| Compound | Space group | System | Theory | Remark | Result |
|---|---|---|---|---|---|
| hexagonal palladium monotelluride | - | under biaxial strain of -0.75% in the (0001) plane | PET-MAD-S 1.6 (machine-learned potential) | - | energy relative to the unstrained cell 0.782 meV/atom; mean in-plane stress, positive in tension -0.634 GPa |
| GaInN2 | R3m | +3.6% uniaxial deformation along [0001] | GGA-PBEsol | - | energy relative to the unstrained cell 14.51 meV/atom; uniaxial stress, positive in tension 9.811 GPa |
| wurtzite boron phosphide | - | +2% (0001) biaxial strain, out-of-plane dimension fixed | GFN1-xTB (tight binding) | - | energy relative to the unstrained cell 12.43 meV/atom; mean in-plane stress, positive in tension 7.947 GPa |
| silicon carbide (SiC) | P3m1 | +1.5% (0001) biaxial strain, out-of-plane dimension fixed | GGA-PBEsol | - | energy relative to the unstrained cell 7.957 meV/atom; mean in-plane stress, positive in tension 7.950 GPa |
| Li2O | Fm-3m | +1.5% shear strain between [001] and [110] | PET-OMat-S (machine-learned potential) | - | energy relative to the unstrained cell 0.328 meV/atom; shear stress 0.874 GPa |
| delafossite silver indium oxide | R-3m | +1% (0001) biaxial strain, out-of-plane dimension fixed | SCAN | - | energy relative to the unstrained cell 1.392 meV/atom; mean in-plane stress, positive in tension 2.508 GPa |
| Zn2CaSb2 | P-3m1 | +2% (0001) biaxial strain, out-of-plane dimension fixed | SevenNet-l3i5 (machine-learned potential) | - | energy relative to the unstrained cell 6.105 meV/atom; mean in-plane stress, positive in tension 1.788 GPa |
| phi-In2Ag | I4/mcm | +1% (001) biaxial strain, out-of-plane dimension fixed | GGA-PBEsol | doubtful | energy relative to the unstrained cell 2.187 meV/atom |
| AlGa2N3 | I-4m2 | +1% (001) biaxial strain, out-of-plane dimension fixed | PET-MAD-S 1.6 (machine-learned potential) | - | energy relative to the unstrained cell 2.959 meV/atom; mean in-plane stress, positive in tension 4.207 GPa |
| B2NP | P3m1 | +2.4% uniaxial strain along [1-100], other dimensions held | GGA-PBEsol | - | energy relative to the unstrained cell 6.635 meV/atom; uniaxial stress, positive in tension 9.811 GPa |
| Al3BN2P2 | P-4m2 | uniaxial [001] strain of +2.4%, laterally clamped | DFT-LDA | - | energy relative to the unstrained cell 4.882 meV/atom; uniaxial stress, positive in tension 5.248 GPa |
| OsAl2 | I4/mmm | -0.5% biaxial strain in the (110) plane | SevenNet-l3i5 (machine-learned potential) | - | energy relative to the unstrained cell 0.671 meV/atom; mean in-plane stress, positive in tension -1.554 GPa |
| alpha-quartz SiO2 | P3121 | +1% biaxial strain in the (0001) plane | GGA-PBEsol | - | energy relative to the unstrained cell 0.251 meV/atom; mean in-plane stress, positive in tension 0.722 GPa |
| TiSiC2 | P3m1 | +2% uniaxial strain along [1-100] | MACE-MPA-0 (machine-learned potential) | - | energy relative to the unstrained cell 2.159 meV/atom; uniaxial stress, positive in tension 3.116 GPa |
| AlB2N3 | I-4m2 | under biaxial strain of +0.5% in the (100) plane | GGA-PBEsol | - | energy relative to the unstrained cell 0.839 meV/atom; mean in-plane stress, positive in tension 3.809 GPa |
| AlGa2NAs2 | I-4m2 | under biaxial strain of +2% in the (001) plane | PET-OMAD-S+D3(BJ) (machine-learned potential) | - | energy relative to the unstrained cell 5.688 meV/atom; mean in-plane stress, positive in tension 2.673 GPa |
| zinc-blende aluminum arsenide | F-43m | uniaxial [001] strain of +4.5%, laterally clamped | GGA-PBEsol | - | energy relative to the unstrained cell 15.16 meV/atom; uniaxial stress, positive in tension 4.688 GPa |
| zinc-blende cadmium selenide | F-43m | +2.4% (001) biaxial strain, out-of-plane dimension fixed | Stillinger-Weber (force field) | - | energy relative to the unstrained cell 11.88 meV/atom; mean in-plane stress, positive in tension 2.741 GPa |
| antifluorite sodium selenide | - | under biaxial strain of -0.5% in the (111) plane | PET-OMAD-S (machine-learned potential) | - | energy relative to the unstrained cell 0.188 meV/atom; mean in-plane stress, positive in tension -0.236 GPa |
| cubic scandium mononitride | - | -1% uniaxial deformation along [001] | r²SCAN | - | energy relative to the unstrained cell 1.366 meV/atom; uniaxial stress, positive in tension -3.916 GPa |
| B2PSb | R3m | +3% (0001) biaxial strain, out-of-plane dimension fixed | rev-vdW-DF2 | - | energy relative to the unstrained cell 24.60 meV/atom; mean in-plane stress, positive in tension 8.110 GPa |
| cubic potassium tantalum oxide | - | under biaxial strain of +2.4% in the (001) plane | GGA-PBE | - | energy relative to the unstrained cell 19.39 meV/atom; mean in-plane stress, positive in tension 9.673 GPa |
| indium monotelluride-II | - | -3% (111) biaxial strain, out-of-plane dimension fixed | r²SCAN | doubtful | energy relative to the unstrained cell 18.60 meV/atom |
| Zr2Ni | I4/mcm | +1.2% uniaxial strain along [100] | EAM (force field) | - | energy relative to the unstrained cell 0.322 meV/atom; uniaxial stress, positive in tension 0.503 GPa |
| cesium peroxide (CsO) | Immm | under biaxial strain of +1.2% in the (001) plane | BLYP+D3 | - | energy relative to the unstrained cell 0.974 meV/atom; mean in-plane stress, positive in tension 0.444 GPa |
| zinc-blende indium(III) phosphide | - | under biaxial strain of -1.5% in the (001) plane | GFN1-xTB (tight binding) | - | energy relative to the unstrained cell 2.959 meV/atom; mean in-plane stress, positive in tension -1.205 GPa |
| cubic strontium fluoride | Fm-3m | -2.4% (001) biaxial strain, out-of-plane dimension fixed | DFT-LDA | - | energy relative to the unstrained cell 11.35 meV/atom; mean in-plane stress, positive in tension -5.251 GPa |
| AlScN2 | P-4m2 | under biaxial strain of -2.4% in the (001) plane | r2SCAN+rVV10 | - | energy relative to the unstrained cell 9.372 meV/atom; mean in-plane stress, positive in tension -5.254 GPa |
| fluorite-type purple gold | - | +2% (001) biaxial strain, out-of-plane dimension fixed | EAM (force field) | - | energy relative to the unstrained cell 5.658 meV/atom; mean in-plane stress, positive in tension 2.206 GPa |
| cubic zinc telluride | - | +1% uniaxial deformation along [111] | PET-MAD-S 1.6 (machine-learned potential) | - | energy relative to the unstrained cell 0.778 meV/atom; uniaxial stress, positive in tension 0.826 GPa |
| AuScGe | P63mc | under biaxial strain of -1.5% in the (0001) plane | GGA-PBEsol | - | energy relative to the unstrained cell 7.270 meV/atom; mean in-plane stress, positive in tension -4.358 GPa |
| SnGe | F-43m | -3% biaxial strain in the (001) plane | PET-OMAD-S (machine-learned potential) | - | energy relative to the unstrained cell 12.49 meV/atom; mean in-plane stress, positive in tension -2.315 GPa |